Relaxed structures from a DFT study of a Si dangling bond (backed by two Si and one O) near the interface of HfO2 on Si(001)

They can include metastable forms and reference structures, such as a clean host or a free molecule. Learned potentials proposed many of the starting structures, and made any amorphous part.

A reaction's end (H6Hf39O91Si104), relaxed in HSE06:
240
Lattice="10.8885 0 0 0 10.8885 0 -0.3885 -0.5417 31.6355" pbc="T T T"
O 1.34 9.308 0.185
O 1.203 4.101 0.3
Si 7.657 8.354 0.385
Si 0.179 10.443 0.409
Si 5.389 10.688 0.439
Si 2.422 3.033 0.543
Si 5.848 4.929 0.743
Si -0.001 5.148 0.663
Si 2.408 8.183 0.696
Si 7.463 3.141 0.761
Si 1.257 1.271 1.678
Si 9.346 9.435 1.695
Si 6.561 1.294 1.86
Si 9.325 3.983 1.932
Si 3.994 4.053 1.931
Si 6.718 6.757 1.893
Si 3.952 9.464 1.873
Si 1.163 6.702 1.972
Si 10.746 2.553 3.138
Si 8.036 10.818 3.11
Si 2.571 -0.03 3.168
Si 5.3 8.079 3.217
Si 10.644 8.103 3.194
Si 5.234 2.608 3.283
Si 2.606 5.391 3.266
Si 8.069 5.429 3.288
Si 9.378 1.251 4.528
Si 1.211 3.961 4.516
Si 1.177 9.472 4.502
Si 6.686 9.461 4.516
Si 3.893 1.261 4.621
Si 6.648 4.015 4.557
Si 3.933 6.754 4.605
Si 9.404 6.753 4.645
Si 5.309 -0.101 5.9
Si 10.719 -0.093 5.902
Si 2.541 2.639 5.935
Si 8.023 2.632 5.88
Si 10.778 5.341 5.907
Si 5.285 5.362 5.928
Si 2.536 8.112 5.893
Si 8.004 8.111 5.929
Si 9.388 3.987 7.235
Si 3.928 9.436 7.244
Si 1.18 1.27 7.263
Si 6.662 1.271 7.258
Si 3.92 3.998 7.283
Si 1.225 6.714 7.275
Si 6.649 6.731 7.263
Si 9.371 9.447 7.288
Si 2.565 -0.092 8.58
Si 8.008 -0.085 8.642
Si 5.293 2.623 8.616
Si 10.725 2.636 8.615
Si 8.025 5.352 8.572
Si 5.272 8.071 8.609
Si 10.73 8.066 8.621
Si 2.575 5.359 8.651
Si 6.679 4.001 9.937
Si 1.229 9.433 9.947
Si 3.905 1.253 9.951
Si 9.379 1.285 9.982
Si 1.194 3.981 9.989
Si 3.957 6.708 9.999
Si 9.363 6.687 9.959
Si 6.618 9.428 9.978
Si -0.119 -0.083 11.296
Si 5.242 -0.095 11.326
Si 2.558 2.598 11.327
Si 8.026 2.667 11.319
Si 5.33 5.322 11.326
Si 10.716 5.344 11.336
Si 7.964 8.014 11.297
Si 2.583 8.084 11.315
Si 9.367 9.406 12.535
Si 6.601 1.329 12.607
Si 3.963 3.938 12.645
Si 1.238 6.698 12.639
Si 1.213 1.252 12.73
Si 9.37 4.001 12.738
Si 6.655 6.655 12.742
Si 3.904 9.43 12.726
Si 7.984 -0.094 13.788
Si -0.168 8.082 13.9
Si 2.623 5.307 13.954
Si 5.247 8.017 14.049
Si 2.564 -0.096 14.13
Si 5.281 2.616 14.088
Si -0.121 2.655 14.08
Si 8.018 5.314 14.164
Si 9.261 1.233 15.202
Si 6.698 9.45 15.18
Si 1.326 3.998 15.41
Si 3.871 6.657 15.422
Si 9.521 6.704 15.362
Si 1.136 9.371 15.37
Si 3.974 1.22 15.517
Si 6.573 3.991 15.551
Si 2.02 7.56 16.548
Si 8.216 8.268 16.468
Si 10.374 10.579 16.521
Si 0.417 5.783 16.626
Si 5.554 -0.102 16.717
Si 7.686 2.19 16.653
Si 2.904 2.882 16.819
Si 5.003 5.239 16.95
O 6.66 1.021 17.231
O 9.229 9.477 17.173
O 3.99 3.993 17.398
O 7.284 7.49 17.518
H 8.445 2.649 17.841
H 7.675 4.338 17.833
H 2.326 7.938 17.946
O 10.645 0.434 17.966
O 5.034 9.851 17.977
O 0.185 5.28 18.131
H 7.826 5.895 18.079
O 2.388 2.262 18.235
O 5.4 5.982 18.322
O 7.971 5 18.472
Hf 5.99 7.976 19.052
Hf 9.24 10.328 19.264
Hf 1.024 1.415 19.462
O 7.712 9.101 19.474
O 3.908 7.913 19.626
O 1.719 10.322 19.563
O 10.577 2.826 19.768
Hf 3.709 10.002 19.752
O 8.126 0.985 19.91
Hf 10.253 4.903 19.906
O 9.264 6.559 19.911
O 4.434 1.029 20.035
O 6.008 3.057 19.983
Hf 3.998 3.151 20.278
O 10.177 8.935 20.259
O 2.531 4.551 20.497
Hf 6.854 4.832 20.538
O 6.766 6.934 20.534
O 5.498 9.636 20.688
O 10.526 0.454 20.785
O 8.648 3.934 20.81
Hf 6.346 0.752 20.88
O 2.144 1.985 21.064
O 4.85 5.042 21.087
Hf 3.343 6.604 21.143
Hf 8.557 7.887 21.123
Hf 9.249 2.081 21.402
Hf 0.872 9.612 21.477
O 0.409 5.266 21.57
O 1.531 7.666 21.593
O 2.972 10.073 21.673
O 7.52 10.116 21.986
O 7.321 1.996 22.21
O 4.074 2.895 22.292
Hf 1.698 3.813 22.316
O 4.542 7.588 22.294
O 9.133 6.353 22.483
O -0.164 2.828 22.583
O 6.905 4.915 22.573
O 5.255 0.483 22.722
Hf 3.224 0.876 22.768
O 10.118 8.732 22.753
Hf 5.677 9.113 22.834
O 3.046 5.46 22.954
Hf 0.162 6.759 22.999
O 7.409 8.022 23.191
O 1.062 -0.267 23.3
Hf 5.018 4.563 23.284
O 9.254 0.793 23.417
O 2.064 2.249 23.702
Hf 8.602 9.792 23.72
Hf 7.849 6.049 24.041
Hf 0.225 1.482 24.112
Hf 6.769 1.511 24.118
O 0.879 5.06 24.086
O 1.629 7.752 24.353
O 3.32 -0.253 24.51
O 5.956 3.257 24.477
O 6.681 10.381 24.534
O 5.748 6.02 24.554
O 4.959 8.593 24.784
O 9.962 6.679 24.864
Hf 2.609 6.026 24.974
O 3.67 4.286 25.11
O 8.553 4.461 25.248
Hf 1.677 9.598 25.283
O 5.119 1.348 25.63
O 0.257 2.874 25.556
O 8.912 9.646 25.697
O 0.765 0.424 25.82
O 8.002 1.548 25.774
Hf 10.528 4.823 25.788
O 7.665 7.117 25.834
Hf 4.802 10.291 25.928
Hf 5.688 7.268 26.141
Hf 4.409 3.03 26.412
O 3.664 6.851 26.514
O 1.419 5.685 26.574
Hf 9.438 7.794 26.577
O 0.368 8.735 26.752
O 3.07 9.506 26.808
Hf 7.82 3.307 26.87
O 5.964 4.208 26.93
O 6.231 9.193 27.079
Hf 8.039 -0.118 27.309
Hf 0.508 1.846 27.374
O 2.534 2.718 27.357
O 9.8 3.41 27.373
O 9.905 6.015 27.53
O 9.843 0.518 27.874
O 4.524 0.316 27.969
O 7.126 1.706 28.033
Hf 2.357 6.676 28.148
O 6.138 6.735 28.138
O 8.921 8.93 28.21
O 1.456 0.233 28.571
O 3.7 5.292 28.704
Hf -0.047 9.741 28.694
O 4.761 2.952 28.778
O 7.847 4.328 28.765
Hf 3.141 9.938 28.82
Hf 5.879 4.888 28.911
Hf 10.115 4.642 29.035
O 1.662 8.473 29.012
O 0.557 2.994 29.099
O 6.964 -0.438 29.194
Hf 2.532 3.626 29.173
O 1.226 5.375 29.206
Hf 6.376 8.491 29.195
Hf 5.67 1.167 29.292
O 4.395 8.45 29.264
O 7.501 7.346 30.494
O 10.239 10.22 30.534
O 4.472 -0.031 30.674
O 2.789 2.412 30.746
O 5.378 4.818 30.826
H 7.286 2.262 30.918
O 9.796 5.093 30.938
H 2.667 6.968 31.173
O 6.115 8.999 31.594

A reaction's end (H6Hf39O91Si104), relaxed in HSE06:
240
Lattice="10.8885 0 0 0 10.8885 0 -0.3885 -0.5417 31.6355" pbc="T T T"
O 1.344 9.334 0.18
O 1.199 4.121 0.298
Si 7.65 8.371 0.394
Si 0.176 10.464 0.403
Si 5.379 10.696 0.438
Si 2.418 3.056 0.553
Si 5.843 4.954 0.736
Si -0.005 5.17 0.658
Si 2.404 8.205 0.706
Si 7.456 3.164 0.762
Si 1.246 1.297 1.683
Si 9.339 9.464 1.696
Si 6.547 1.318 1.856
Si 9.317 4.013 1.932
Si 3.986 4.088 1.934
Si 6.706 6.781 1.899
Si 3.941 9.489 1.886
Si 1.15 6.728 1.976
Si 8.027 -0.037 3.112
Si 10.737 2.586 3.144
Si 2.561 0.001 3.177
Si 5.292 8.108 3.229
Si 10.635 8.135 3.2
Si 5.225 2.64 3.285
Si 2.598 5.425 3.274
Si 8.06 5.457 3.294
Si 9.365 1.287 4.537
Si 1.201 3.997 4.526
Si 1.165 9.505 4.512
Si 6.676 9.498 4.523
Si 3.881 1.299 4.627
Si 6.636 4.047 4.564
Si 3.921 6.789 4.62
Si 9.39 6.789 4.652
Si 5.299 -0.061 5.909
Si 10.707 -0.056 5.914
Si 2.531 2.678 5.947
Si 8.011 2.671 5.893
Si 5.277 5.397 5.941
Si 10.766 5.381 5.917
Si 2.524 8.151 5.909
Si 7.994 8.151 5.938
Si 9.373 4.033 7.249
Si 1.168 1.312 7.277
Si 6.647 1.314 7.271
Si 3.908 4.037 7.3
Si 1.209 6.756 7.291
Si 6.639 6.776 7.276
Si 3.915 9.482 7.258
Si 9.358 9.487 7.303
Si 2.555 -0.044 8.6
Si 5.28 2.666 8.638
Si 10.712 2.683 8.626
Si 8.018 5.407 8.592
Si 5.257 8.115 8.622
Si 10.716 8.11 8.643
Si 7.993 -0.041 8.654
Si 2.561 5.402 8.667
Si 3.889 1.302 9.983
Si 9.364 1.335 9.992
Si 1.178 4.028 10.006
Si 6.662 4.062 9.952
Si 9.357 6.735 9.996
Si 3.937 6.759 10.015
Si 1.215 9.483 9.967
Si 6.601 9.475 9.99
Si -0.132 -0.026 11.31
Si 8.019 2.732 11.321
Si 5.306 5.376 11.347
Si 2.564 8.131 11.34
Si 7.944 8.071 11.319
Si 5.227 -0.058 11.352
Si 2.537 2.656 11.355
Si 10.722 5.391 11.377
Si 9.351 9.47 12.547
Si 6.583 1.404 12.593
Si 3.926 4.01 12.68
Si 1.242 6.75 12.696
Si 1.191 1.309 12.759
Si 9.366 4.043 12.765
Si 6.629 6.714 12.761
Si 3.881 9.466 12.761
Si 7.986 0.014 13.772
Si 10.687 8.13 13.919
Si -0.128 2.706 14.137
Si 5.256 2.672 14.079
Si 2.641 5.385 14.058
Si 5.22 8.055 14.1
Si 2.535 -0.048 14.153
Si 7.997 5.368 14.161
Si 6.675 9.566 15.115
Si 9.239 1.292 15.259
Si 9.479 6.756 15.38
Si 1.109 9.407 15.389
Si 3.953 1.283 15.517
Si 6.56 4.029 15.527
Si 1.309 4.072 15.488
Si 3.916 6.698 15.589
Si 8.123 8.342 16.402
Si 10.326 10.59 16.541
Si 1.991 7.608 16.605
Si 5.533 -0.043 16.702
Si 7.637 2.291 16.674
Si 0.354 5.855 16.692
Si 2.909 2.934 16.857
Si 5.123 5.186 17.069
O 6.622 1.097 17.222
O 9.179 9.479 17.184
H 8.386 5.074 17.306
O 7.002 7.668 17.325
O 4.027 3.99 17.524
H 8.076 5.723 17.5
O 5.004 9.896 17.949
O 10.602 0.394 18.012
O 8.326 2.94 18.004
H 2.207 8.04 18.003
O 2.346 2.271 18.24
O 0.036 5.42 18.215
O 5.707 5.755 18.49
H 8.299 2.326 18.761
Hf 5.983 7.974 19.027
Hf 9.252 10.2 19.303
O 7.732 8.967 19.419
Hf 1.023 1.365 19.452
O 1.695 10.272 19.543
O 3.92 7.879 19.573
Hf 3.701 9.985 19.705
O 10.612 2.795 19.832
O 8.122 0.913 19.866
Hf 10.145 4.805 19.937
O 8.618 6.113 19.892
O 4.371 1.038 19.969
O 6.01 2.977 20.083
Hf 3.983 3.144 20.243
O 10.128 8.72 20.303
O 2.518 4.538 20.497
Hf 6.87 4.909 20.466
O 5.505 9.692 20.624
O 8.553 3.747 20.729
O 6.543 7.08 20.712
O 10.508 0.343 20.779
Hf 6.285 0.838 20.811
O 2.121 1.952 21.061
O 4.848 5.033 21.058
Hf 3.362 6.594 21.131
Hf 8.399 7.812 21.159
Hf 9.259 1.977 21.439
O 0.354 5.248 21.528
Hf 0.878 9.556 21.479
O 1.541 7.62 21.576
O 2.966 10.047 21.632
O 7.623 9.925 21.89
O 7.347 1.889 22.221
O 4.066 2.868 22.261
Hf 1.685 3.796 22.286
O 4.451 7.641 22.323
O 9.161 6.348 22.441
O 6.922 4.925 22.51
O -0.185 2.808 22.59
O 5.257 0.445 22.659
Hf 3.213 0.843 22.742
O 10.21 8.726 22.848
Hf 5.709 9.094 22.77
O 3.059 5.427 22.932
Hf 0.181 6.746 22.993
Hf 5.035 4.527 23.232
O 7.436 7.959 23.217
O 1.116 -0.26 23.267
O 9.295 0.74 23.399
O 2.072 2.242 23.681
Hf 8.64 9.745 23.707
Hf 7.867 5.998 24.029
Hf 0.256 1.462 24.11
Hf 6.776 1.474 24.122
O 0.892 5.034 24.059
O 1.657 7.72 24.343
O 5.971 3.231 24.427
O 6.702 10.341 24.441
O 3.338 -0.278 24.494
O 5.769 5.98 24.524
O 9.967 6.637 24.846
O 5.001 8.571 24.764
Hf 2.635 5.991 24.95
O 3.689 4.25 25.09
O 8.575 4.409 25.23
Hf 1.692 9.565 25.267
O 5.146 1.313 25.615
O 0.291 2.849 25.558
O 8.897 9.603 25.698
O 0.778 0.391 25.807
O 8.012 1.504 25.765
Hf 10.548 4.791 25.776
O 7.686 7.049 25.834
Hf 4.81 10.252 25.908
Hf 5.71 7.237 26.111
Hf 4.42 2.998 26.393
O 3.688 6.822 26.488
O 1.442 5.658 26.55
Hf 9.452 7.763 26.566
O 0.38 8.705 26.731
O 3.083 9.478 26.791
Hf 7.841 3.272 26.871
O 5.979 4.163 26.914
O 6.254 9.17 27.058
Hf 8.055 -0.156 27.315
Hf 0.527 1.815 27.373
O 2.558 2.684 27.351
O 9.818 3.377 27.367
O 9.929 5.981 27.514
O 9.863 0.484 27.863
O 4.539 0.289 27.955
O 7.147 1.674 28.031
Hf 2.379 6.652 28.123
O 6.153 6.709 28.122
O 8.943 8.893 28.207
O 1.472 0.205 28.562
O 3.719 5.265 28.676
Hf -0.032 9.71 28.694
O 4.778 2.925 28.784
O 7.862 4.303 28.751
Hf 3.156 9.915 28.814
Hf 5.892 4.863 28.899
Hf 10.139 4.618 29.027
O 1.675 8.446 28.995
O 0.578 2.969 29.091
O 6.974 -0.472 29.188
Hf 2.553 3.604 29.166
O 1.249 5.351 29.186
O 4.401 8.418 29.245
Hf 6.381 8.46 29.184
Hf 5.682 1.139 29.282
O 7.5 7.35 30.505
O 10.244 10.224 30.52
O 4.464 -0.049 30.654
O 2.794 2.422 30.76
O 5.388 4.833 30.813
H 7.28 2.283 30.918
O 9.808 5.102 30.918
H 2.667 6.987 31.188
O 6.104 9.006 31.598
